Calculated properties

r2SCAN molecular dynamics gives the recoil ejection of F from the surface of AlN(0001) with 75% of a monolayer of F, counted per top Al atom (single trajectory, F bonded to 2 Al atoms of the slab and 0.49 Å lower than the highest atom, given 8.005 eV of kinetic energy along the outward normal, 1.00 nm² supercell, T = 0 K) (remark: the fragment may still share charge with the slab where its flight was stopped) a magnetic moment within the F's atomic spheres (at 6.11 fs) of 0.00 μB, a magnetic moment within the F's atomic spheres (at 12.93 fs) of 0.00 μB, a magnetic moment within the F's atomic spheres (at 19.49 fs) of 0.00 μB, a magnetic moment within the F's atomic spheres (at 28.68 fs) of 0.00 μB, a magnetic moment within the F's atomic spheres (at 39.5 fs) of 0.00 μB and a magnetic moment within the F's atomic spheres (at 49.66 fs) of 0.34 μB.